Simulation summary

rutile vanadium dioxide(001) surface, film thickness 7.1 Å by GGA-PBE → mean density of states in a window of roughly ±0.2 eV centred on EF 0.449 states/eV per atom, near-EF spin polarization 95.06 %, largest atomic spin magnetic moment 0.782 μ_B
W2Ta(10-10) surface (P-3m1), film thickness 15.8 Å by GGA-PBE → mean density of states in a window of roughly ±0.2 eV centred on EF 0.704 states/eV per atom
sodium iron arsenide(100) surface (P4/nmm), film thickness 7.9 Å by GGA-PBE (remark: doubtful) → mean density of states in a window of roughly ±0.2 eV centred on EF 1.267 states/eV per atom
HgAg3(111) surface (Pm-3m), film thickness 9.4 Å by GGA-PBE → mean density of states in a window of roughly ±0.2 eV centred on EF 0.433 states/eV per atom